Calculated properties

crystal  symmetry  system  observed  method  remark  result
Li7Mg5Ni4Ag2  Cm  +1% biaxial strain in the (001) plane  -  r2SCAN meta-GGA  -  lattice parameter a 18.03 Å; lattice parameter b 4.454 Å; unit-cell edge length c 7.492 Å; density ρ 3.750 g/cm3; mean NN distance 2.607 Å; minimum first-shell coordination distance d_min of Ni 2.539 Å
BaCu2TiS4  I222  at 3 GPa  -  HSE06 hybrid DFT  -  calculated Eg^dir 1.453 eV; directional harmonic mean hole mass ⟨1/mh*⟩⁻¹ 0.430 m0
ScBiS3  R3c  -1% biaxial strain in the (0001) plane  -  r²SCAN+rVV10  -  directional harmonic mean hole mass ⟨1/mh*⟩⁻¹ 0.969 m0
NpSi2  C2/c  +2.4% uniaxial strain along [010]  -  GGA-PBEsol  -  volume 18 Å3/atom
RbSbF4  C2  on the lattice of CsSbF4  -  r2SCAN meta-GGA  -  bulk modulus K 5 GPa
Ti2CoZn  P4/mmm  -  -  HSE06 hybrid DFT  without LO-TO splitting  top zone-centre optical mode 297 cm⁻¹
Mo3Ru3AgAl  Pmm2  +3% shear strain between [010] and [001]  -  SOGGA  -  electronic density of states near the Fermi level (within about 0.2 eV) 0.951 states/eV per atom; E_strain 2.253 meV/atom; stress in shear 1.658 GPa
RaCrS2  P4/nmm  +1.5% biaxial strain in the (001) plane  -  r2SCAN meta-GGA  -  volume 26 Å3/atom
Cs2UO4  Cmmm  -  -  PET-OMat-S (machine-learned potential)  -  volume 28 Å3/atom
TaPt2Ni  I4/mmm  +1% uniaxial strain along [001]  -  r2SCAN meta-GGA  -  electronic density of states near the Fermi level (within about 0.2 eV) 0.400 states/eV per atom; Fermi-surface average of vF 5.119 10⁵ m/s; E_strain 1.165 meV/atom; uniaxial tensile stress (negative in compression) 2.614 GPa
NpCo2  R-3m  -  NpCo2 (cubic Laves phase (MgCu2 type), Fd-3m): ordered moment 0.5 μB (for Np, neutron diffraction or Mössbauer)  PBEsol+SOC  -  electronic density of states near the Fermi level (within about 0.4 eV) 2.091 states/eV per atom; highest spin magnetic moment among all atomic sites 1.716 Bohr magnetons; magnitude of the largest atomic orbital magnetic moment 1.374 Bohr magnetons
GaB2As3  P6_3mc  +1% biaxial strain in the (0001) plane, other dimensions held  -  PET-OMat-S (machine-learned potential)  -  E_strain 2.198 meV/atom; half-trace of the in-plane stress tensor (compression negative) 2.059 GPa
TaWIrPt5  Amm2  on the lattice of TaWIrCo5  -  DFT-LDA  -  electronic density of states near the Fermi level (within about 0.2 eV) 0.609 states/eV per atom
Zr3TaC2N2  R-3m  -  -  BEEF-vdW  doubtful: it includes the strain energy of another functional's geometry  ΔHf -1.3 eV per atom
Ti5Mo4Ni  P4/mmm  -  -  MACE-MPA-0 (machine-learned potential)  -  volume 15 Å3/atom
ordered Ta0.5Nb0.5Co2  P-3m1  P-3m1 order with 38% unlike pairs  -  GGA-PBEsol  -  calculated bandgap 0.0 eV
Nb5Ir  C2/m  -  -  PET-MAD-S 1.6 (machine-learned potential)  -  lowest zone-center optical phonon frequency (negative if imaginary) 97.94 cm⁻¹
ordered CdSe0.75Te0.25  Cm  +2.4% biaxial strain in the (100) plane  -  GGA-PBEsol  -  directional harmonic mean hole mass ⟨1/mh*⟩⁻¹ 0.131 m0; E_strain 7.636 meV/atom; half-trace of the in-plane stress tensor (compression negative) 1.806 GPa
FeGaAl  Pmmm  -  -  MACE-MPA-0 (machine-learned potential)  -  bulk modulus K 110 GPa
ordered Cd0.75Hg0.25S  R3m  -  -  SevenNet-0 (machine-learned potential)  -  volume 26 Å3/atom
HfSeI2  R3m  -  -  GGA-PBEsol  doubtful: it relaxed to a cell whose proportions differ from the given one's by over 8%; without LO-TO splitting  top zone-centre optical mode 289 cm⁻¹
Pb2CdS2Se  C2/m  -  -  r2SCAN meta-GGA  -  ΔHf -0.7 eV per atom
Ti4GaSiC2  P-6m2  -  -  r2SCAN meta-GGA  -  volume 13 Å3/atom
Ag2HfSeO6  Fm-3m  -  -  r2SCAN meta-GGA  -  conduction-band effective mass 0.47 m0
SrSe2  C2/c  -  -  PET-OMAD-S (machine-learned potential)  -  ΔHf -1.3 eV per atom
CdGa2SiO6  P-6m2  -  -  r²SCAN+D3(BJ)  -  electronic density of states near the Fermi level (within about 0.2 eV) 0.059 states/eV per atom
Cd3Mg3S2Te4  Pm  -  -  r2SCAN meta-GGA  -  conduction-band effective mass 0.20 m0
Cu3Si  Fm-3m  -  -  r²SCAN+rVV10  -  electronic density of states near the Fermi level (within about 0.2 eV) 0.212 states/eV per atom; Fermi-surface average of vF 11.41 10⁵ m/s
ordered Y2In0.5Ga0.5N  P-6m2  -  -  MACE-MPA-0 (machine-learned potential)  -  bulk modulus K 78 GPa
CTe2  P4_2/mnm  -  -  GW (G0W0 from r²SCAN)  -  calculated bandgap 2.0 eV
Li3CeSb2  P-3m1  +3.6% shear strain between [11-20] and [1-100]  -  r2SCAN meta-GGA  -  total magnetic moment per atom 0.2 μB/atom
O  R-3m  at 1.5 GPa  -  rev-vdW-DF2  -  conduction-band effective mass 2.65 m0